First-principles data

PBE run on ferroelectric lithium metaniobate, (112̄0)-oriented surface, slab thickness = 5.2 Å finished: ionization potential = 6.74 eV
PBEsol+D3 run on triclinic Sn₃Se₂S₄ (#2), isolated sheet, 2 layers thick finished: ionization potential = 6.39 eV
PBE run on ordered GeSe₀.₂₅S₀.₇₅, isolated sheet finished: ionization potential = 4.80 eV
PBEsol run on rhombohedral MgLa₂TiO₆ (#148), (112̄0)-oriented surface, slab thickness = 5.6 Å finished: ionization potential = 5.83 eV
PBEsol run on CdHgSeTe (R3m), (11-20) surface, 4.5 Å film finished: ionization potential = 5.35 eV
revPBE run on tetragonal zirconium oxide, (100)-oriented surface, slab thickness = 9.0 Å finished: ionization potential = 4.84 eV
r2SCAN run on Al4P2AsSb (R3m), (11-20) surface, 8.1 Å film finished: ionization potential = 5.39 eV
PBE+D3(BJ) run on trigonal ordered In₀.₅Ga₀.₅Se₀.₅Te₀.₅ (#156), isolated sheet, 1L (remark: doubtful) finished: ionization potential = 4.88 eV
HSE06@PBE run on YTaO4 (I-4m2), (100) surface, 6.0 Å film finished: ionization potential = 6.80 eV
r2SCAN run on orthorhombic Ga₂AlAs₃ (#44), (010)-oriented surface, slab thickness = 18.1 Å finished: ionization potential = 5.35 eV
HSE06@PBE run on zinc-blende aluminium arsenide (#216), (110)-oriented surface, slab thickness = 10.1 Å finished: ionization potential = 5.73 eV [measured: AlAs (F-43m): ionisation energy = 6 eV]
PBE+D3(BJ) run on Sb2S3 (C2/m), sheet, 2 layers finished: ionization potential = 5.85 eV
PBEsol run on FeAsS (P21/c), (001) surface, 5.3 Å film (remark: doubtful) finished: ionization potential = 4.92 eV
LDA run on trigonal AuInTe₂ (#156), (112̄0)-oriented surface, slab thickness = 4.6 Å finished: ionization potential = 5.41 eV
PBEsol run on orthorhombic SnGe₂C₃ (#44), (010)-oriented surface, slab thickness 10.0 Å, H-passivated finished: ionization potential = 4.28 eV
PBE run on AuGaTe2 (R3m), (11-20) surface, 6.8 Å film finished: ionization potential = 4.81 eV
LDA run on KCaCO3F (P-6m2), (11-20) surface, 10.3 Å film finished: ionization potential = 5.81 eV
PBE run on trigonal HfZr₂S₆ (#164), (112̄0)-oriented surface, slab thickness = 4.7 Å finished: ionization potential = 5.18 eV
rev-vdW-DF2 run on monoclinic GeSi₂N₄ (#11), (010)-oriented surface, slab thickness = 5.9 Å finished: ionization potential = 6.40 eV
PBE run on rhombohedral GeSiCSn (#160), (112̄0)-oriented surface, slab thickness = 7.5 Å finished: ionization potential = 4.48 eV
r²SCAN+rVV10 run on GaS (gallium monosulfide), isolated sheet finished: ionization potential = 6.54 eV
PBE run on LiCl (lithium chloride), thin film exposing the (101̄0) face, thickness ~14 Å, F replacing the outermost Cl atoms finished: ionization potential = 7.06 eV
optB88-vdW run on trigonal InAlNSb (#156), (112̄0)-oriented surface, slab thickness = 3.9 Å finished: ionization potential = 5.18 eV
PBE+D3 run on rhombohedral InGaO₃ (#148), (0001)-oriented surface, slab thickness = 9.4 Å finished: ionization potential = 6.47 eV